Computed values

Compound	System	Functional	Remark	Result
otherwise clean Si(001)-2×1 with rebonded SB steps	reaction Cl* + H* → HCl(g) (recombinative desorption) at two neighbouring rebonded atoms at a step's foot (Si-Cl and Si-H), 4.73 nm² cell	rev-vdW-DF2//r2SCAN+rVV10	not checked against measurements; a structure isn't fully relaxed; other bonds change too; the steps were kept buckled, though a level form with spins is lower in some methods	reaction energy including product desorption 2.84 eV
OH-terminated α-cristobalite SiO₂(101) with 4.9 OH nm⁻² as single silanols	reaction O-GaMe2* + NH2 → O-GaMe(CH2)* + NH3 (hydrogen abstraction by a radical; following O-H* + GaMe3 → O-GaMe2* + CH4; the grafted Ga is bonded to one O and one OH of the surface), simulation box cross-sectional area: 1.63 nm2	rev-vdW-DF2//r2SCAN+rVV10	not checked against measurements	energy of reaction ΔE_r (reactants and products both separated) -0.32 eV; energy change on going from infinitely separated reactants to surface-bound products, before any desorb -0.97 eV; desorption energy of the gas-phase product 0.64 eV
otherwise clean silicon (001)-2×1 surface with one germanium atom just beneath the site	reaction Cl* + H* → HCl(g) (recombinative desorption) at neighbouring atoms of two dimers in one row (Si-Cl and Si-H), slab model with a 2.36 nm² lateral cell	HSE06-D3(BJ)//r2SCAN+rVV10	not checked against measurements	reaction energy including product desorption 2.68 eV
elementary step WCl₅* + H* → WCl₄* + HCl* on W(110)	-	optB88-vdW//rev-vdW-DF2	this method puts whole depositions too far uphill	reaction energy with each species adsorbed separately 1.48 eV
decomposition of the HCl adsorbate to Cl and H adatoms on mixed Al/Ir-terminated IrAl(110)	-	rev-vdW-DF2	not checked against measurements	reaction energy with each species adsorbed separately -1.37 eV
TaN(10-11) surface reaction TaF₂* → TaF* + F* (ε phase, N-terminated slab)	-	r2SCAN+rVV10//rev-vdW-DF2	this method puts whole depositions too far uphill	reaction energy with each species adsorbed separately -0.09 eV
breakdown of RuH₂(PF₃)₃ already adsorbed on ruthenium (0001) into RuH₂(PF₃)₂* and PF₃*	-	optB88-vdW//rev-vdW-DF2	this method puts whole depositions too far uphill; a ligand is bound by another atom than usual	reaction energy with each species adsorbed separately -0.36 eV
F transfer from adsorbed MoF₄ to the Mo/Si-terminated tetragonal MoSi₂(110) surface to give MoF₃* and F*	-	RPBE//rev-vdW-DF2	this method puts whole depositions too far uphill	reaction energy with each species adsorbed separately 0.00 eV
dissociation of adsorbed BHOC(CH₃)(CHC(CH₃)(O)) into acac* and BH* on Ni(111)	acac: acetylacetonate	r2SCAN+rVV10//rev-vdW-DF2	not checked against measurements	reaction energy with each species adsorbed separately 0.46 eV
the reaction AlCl2* → AlCl* + Cl* on Al-terminated γ-TiAl(110)	-	r2SCAN+rVV10//rev-vdW-DF2	this method puts whole depositions too far uphill; the slab's lower magnetic state isn't used	reaction energy with each species adsorbed separately 0.27 eV
the reaction CH3C(N)NC(CH2)O* → CH3C(N)NCCH2* + O* on Cu(111)	-	RPBE//rev-vdW-DF2	not checked against measurements	reaction energy with each species adsorbed separately 1.08 eV
splitting of cyclo[CCHCH₂CH₂CHCHCHCH] into cyclo[CCHCH₂CHCHCHCHCH] and atomic hydrogen on silicon-terminated IrSi(011) (all species adsorbed, axes b < a < c)	-	optB88-vdW//rev-vdW-DF2	not checked against measurements	reaction energy with each species adsorbed separately 0.26 eV
splitting of the cyclic adsorbate CH₂CHCHCHCHCH into adsorbed C₆H₆ and one hydrogen adatom on the (321) face of molybdenum	-	RPBE//rev-vdW-DF2	not checked against measurements	reaction energy with each species adsorbed separately -0.58 eV
the reaction TiCl4* + SiCl3* → TiCl3* + SiCl4* on Si-terminated TiSi(210) (axes b < c < a)	-	RPBE//rev-vdW-DF2	this method puts whole depositions too far uphill	reaction energy with each species adsorbed separately 0.95 eV
the reaction Me-amd* → CH3NC(CH3)NCH2* + H* on Al/Co-terminated CoAl(110)	Me-amd: N,N'-dimethylacetamidinate	r2SCAN+rVV10//rev-vdW-DF2	not checked against measurements; the slab's lower magnetic state isn't used	reaction energy with each species adsorbed separately -0.49 eV
reaction C6H6* → cyclo[CCHCHCHCHCH]* + H* on Mo/N-terminated β-Mo2N(001)	-	optB88-vdW//rev-vdW-DF2	not checked against measurements	reaction energy with each species adsorbed separately 0.56 eV